crystal	symmetry	case	method	remark	ΔEf [eV]	experiment
trigonal GaAlNP	#156	neutral vacant N site (Va_N) (next to 4 Al), (0001) biaxial strain ε = -1% (indexed on the ordered crystal's axes), 32 atoms per cell, elemental reference states	DFT-LDA	doubtful	5.03	-
Y2O3	R-3c	neutral Li interstitial, 30-atom cell, Y-rich	MACE-MPA-0 (machine-learned potential)	-	0.58	-
trigonal BiSbSe2	#156	neutral antisite Se on the Bi sublattice (Se_Bi) (site 2 of 3), 36-atom host supercell, chemical potentials taken from the elemental phases	PBE+D3(BJ)	-	1.84	-
NbWSe2S2	P3m1	neutral Se vacancy (next to 3 W), 24-atom cell, from the pure elements	PBE+D3(BJ)	-	3.35	-
rhombohedral GaP	#166	neutral antisite Ga on the P sublattice (Ga_P), 28-atom simulation cell, Ga-rich chemical potentials	MACE-MPA-0 (machine-learned potential)	-	0.50	-
cubic Ag4Br3Cl	#221	neutral H interstitial defect (H_i), 32-atom host supercell, chemical potentials taken from the elemental phases	DFT (PBE)	-	1.42	-
triclinic Sb2SeTe2	#1	neutral antisite Te on the Se sublattice (Te_Se) (6-fold site), 30-atom host supercell, chemical potentials taken from the elemental phases	SevenNet-l3i5+D3(BJ) (machine-learned potential)	-	0.36	-
TaNbP2	Cm	neutral Ta vacancy (site 3 of 3), 36-atom cell, from the pure elements	AM05	doubtful: it includes the strain energy of another functional's geometry	4.76	-
rutile TiO2	-	neutral vacant Ti site (Va_Ti), 24-atom simulation cell, O-rich chemical potentials	SevenNet-l3i5 (machine-learned potential)	-	5.26	-
SiO2	P1	neutral Li interstitial, 24-atom cell, Si-rich	DFT (PBE)	-	1.15	-
orthorhombic MgZn3O4	#25	neutral vacant O site (Va_O) (next to 1 Mg and 3 Zn), -1% biaxial (001) strain, 32-atom supercell, elemental reference states	DFT (PBEsol)	-	4.23	-
trigonal InGa3N4	#156	neutral vacant N site (Va_N) (site 3 of 4), 32-atom host supercell, chemical potentials taken from the elemental phases	DFT (PBEsol)	-	3.40	-
cubic Hf3TiN4	#221	neutral vacant Ti site (Va_Ti), 32-atom host supercell, chemical potentials taken from the elemental phases	DFT (PBE)	doubtful	1.69	-
GeSc2SeTe3	-	neutral vacant Te site (Va_Te) (site 2 of 3) in a sheet, 28-atom host supercell, chemical potentials taken from the elemental phases	DFT (PBEsol)	-	3.45	-
ScIn3Al2N6	Cm	neutral In-on-Al antisite (site 2 of 2), 36-atom cell, from the pure elements	PET-OMat-S+D3(BJ) (machine-learned potential)	-	2.61	-
MoSSe	Cm	neutral S vacancy (site 1 of 3), 27-atom cell, from the pure elements	PET-OMat-S+D3(BJ) (machine-learned potential)	-	3.40	-
tetragonal InAlP2	#115	neutral vacant P site (Va_P) (next to 4 In), -1% biaxial (001) strain, 32-atom supercell, elemental reference states	AM05	doubtful: it includes the strain energy of another functional's geometry	2.36	-
tetragonal HfZrNbN3	#107	neutral vacant Nb site (Va_Nb), 30-atom host supercell, chemical potentials taken from the elemental phases	DFT (PBE)	doubtful: it includes the strain energy of another functional's geometry	0.15	-
cubic CaF2	#225	neutral F self-interstitial (F_i), 24-atom simulation cell, Ca-rich chemical potentials	PET-OMat-S+D3(BJ) (machine-learned potential)	-	6.73	-
trigonal Ga2TeSe	#156	neutral antisite Ga on the Te sublattice (Ga_Te) (site 1 of 2), 32-atom host supercell, chemical potentials taken from the elemental phases	DFT-LDA	doubtful: it includes the strain energy of another functional's geometry	2.02	-
tetragonal SrBaH4	#123	neutral vacant H site (Va_H), 24-atom host supercell, chemical potentials taken from the elemental phases	DFT (PBE)	-	0.76	-
monoclinic Hg2ZnTe3	#5	neutral vacant Zn site (Va_Zn), 24-atom host supercell, chemical potentials taken from the elemental phases	DFT (PBEsol)	-	1.47	-
tetragonal HfZrN2	#123	neutral vacant Zr site (Va_Zr), +1% biaxial (001) strain, 32-atom supercell, elemental reference states	DFT (PBE)	doubtful: it includes the strain energy of another functional's geometry	2.63	-
trigonal CaZn2Sb2	#164	neutral vacant Zn site (Va_Zn), 30-atom host supercell, chemical potentials taken from the elemental phases	DFT (PBEsol)	-	0.91	-
HfZrTi2O8	Pm	neutral Zr-on-Ti antisite (site 1 of 2), 24-atom cell, from the pure elements	LAK	doubtful: it includes the strain energy of another functional's geometry	-0.74	-
trigonal InGaBP3	#156	neutral antisite Ga on the P sublattice (Ga_P) (next to 3 B), 24-atom host supercell, chemical potentials taken from the elemental phases	DFT (PBEsol)	doubtful	0.81	-
bcc Fe	Im-3m	neutral Fe vacancy, 32-atom cell, from the pure elements	DFT (PBEsol)	-	2.49	Fe (α, Im-3m): vacancy formation energy = 1.6 eV (paramagnetic)
tetragonal K2TaNbO6	#123	neutral vacant O site (Va_O) (next to 2 Ta), 30-atom host supercell, chemical potentials taken from the elemental phases	DFT (PBEsol)	-	5.76	-
monoclinic SnGeSi14	#8	neutral vacant Si site (Va_Si) (site 5 of 10), 32-atom host supercell, chemical potentials taken from the elemental phases	DFT-LDA	-	2.13	-
monoclinic NaSn2	#12	neutral Na self-interstitial (Na_i), 24-atom simulation cell, Na-rich chemical potentials	DFT (PBEsol)	-	0.49	-
EuOs4Sb12	Im-3	neutral Os vacancy, 34-atom cell, from the pure elements	DFT (PBE)	-	0.92	-
Cd4Se3S	P-43m	neutral S vacancy, 32-atom cell, from the pure elements	DFT (r2SCAN)	doubtful: it includes the strain energy of another functional's geometry	3.22	-